With BLYP, we obtain for Cu8 Hf1 Sc3 (space group R3m, no. 160) (at the lattice parameters of Sc3HfIr8) a mean density of states in a window of roughly ±0.4 eV centred on E_F of 0.973 states/eV per atom. Calculations on Hf2 Mg1 O5 (space group Cmcm, no. 63) ((010) biaxial strain, ε = +1%) with DFT (PBEsol) (remark: doubtful) yield a direction-averaged hole mass m_h (harmonic mean) of 1.043 m0. Calculations on Co6 Gd3 Ge2 (space group Im-3m, no. 229) with PBE+U yield a total magnetic moment per atom of 1.6 μB per atom. With DFT (PBEsol), we obtain for Y2Si2O7 (space group P21/m) a computed band-gap energy of 5.2 eV. Calculations on Hf1 O6 Pb2 Zr1 (space group P4/mmm, no. 123) with revPBE (remark: doubtful) yield an electron band mass of 0.27 m0. With SevenNet-0 (machine-learned potential), we obtain for F2 Ga2 Mg1 N2 (space group F-43m, no. 216) an average volume per atom of 13 Å3/atom. Calculations on F3 Li2 Na1 (space group P2/m, no. 10) with DFT (PBEsol) yield a cell parameter a of 5.217 Å, a lattice parameter b of 3.000 Å, a unit cell dimension c of 7.379 Å, a theoretical density of 2.699 g cm⁻³, a mean nearest-neighbour distance of 2.088 Å and an angle β between the conventional lattice vectors a and c of 90.13 deg. Calculations on Ti2Ru2AsP (space group P-6) (on the lattice of Hf2Ru2AsP) with DFT (PBEsol) yield a mean density of states in a window of roughly ±0.4 eV centred on E_F of 0.750 states/eV per atom.